Calculated properties

GaN (gallium(III) nitride), Mn–In defect pair (MnGa–InGa), charge +2, spin 1, about C1 symmetry, nucleus: Ga with 4 N at 1.92 to 2.03 Å, 3.19 Å from the atom with the most spin by r2SCAN on HSE06 geometries -> ⁶⁹Ga quadrupolar coupling constant C_Q 26.6 MHz, site spin magnetisation (Voronoi-cell integration) 0.009 electrons